Computed values

Formula  Space group  Method  Result
Zr₃MnNi₈  R3m, No. 160  r2SCAN + spin-orbit coupling  magnetocrystalline anisotropy energy per unit volume -0.14 MJ/m³; magnetocrystalline anisotropy energy -0.14 meV per magnetic atom; spin magnetization 0.37 T
ordered TiI₁.₅Cl₀.₅  Pmn2₁, No. 31  r2SCAN+U+rVV10  V/N 32.5 Å3/atom